Calculated properties

Calculations on wurtzite AlN with Mg on 6.25% of the cation sites and compensating vacancies on 2.08% of the N sites (zero stress, one Al<sub>45</sub>Mg<sub>3</sub>N<sub>47</sub> SQS supercell, coherent switching path through the planar layered-hexagonal structure) with r2SCAN+rVV10 yield a spontaneous polarization (half the charge switched along c) of 127.4 μC/cm², a mean travel of the anions relative to the cations of 1.151 Å and an effective charge of an anion over its travel of -2.99 e.
Calculations on wurtzite AlN alloyed with Ga and Y at 12.5% and 12.5% of the cation sites, respectively (zero stress, one Al<sub>36</sub>Ga<sub>6</sub>Y<sub>6</sub>N<sub>48</sub> SQS supercell, coherent switching path through the planar layered-hexagonal structure) with DFT (r2SCAN) yield a spontaneous polarization (half the charge switched along c) of 124.8 μC/cm².
With DFT (PBEsol), we obtain for wurtzite Al<sub>0.75</sub>Sc<sub>0.25</sub>N:O with 6.25% anion-site substitution and 2.08% of cation sites vacant for charge compensation ((0001) film, -1% biaxial strain, Al<sub>35</sub>Sc<sub>12</sub>N<sub>45</sub>O<sub>3</sub> SQS cell, homogeneous polarization switching via the h-BN-like structure) a spontaneous polarization (half the charge switched along c) of 117.2 μC/cm².
With r2SCAN+rVV10, we obtain for wurtzite AlN:O with 6.25% anion-site substitution and 2.08% of cation sites vacant for charge compensation ((0001) film at +1% biaxial strain, Al47N45O3 cell, uniform polarization reversal through the layered hexagonal structure) a spontaneous polarization (half the charge switched along c) of 126.1 μC/cm², a mean travel of the anions relative to the cations of 1.133 Å and an effective charge of an anion over its travel of -2.92 e.